DFT results

When a surface Ir atom (bonded to H and 9 Ir; level with the adsorbate-free surface's top heavy atom) beside intact adsorbed SiH2(NEt2)2 on pristine iridium (111) substrate (surface concentration Γ = 0.63 nm⁻²) is calculated with PBEsol ΔSCF on r2SCAN+rVV10 geometries (remark: its lab check passed, but had no case like this; at best metastable, as a reacted form is lower), the Ir 4f7/2 BE (vs. EF, one-point calibration to experiment) is 60.47 eV and the ΔEB(Ir 4f7/2) relative to the substrate line is -0.34 eV.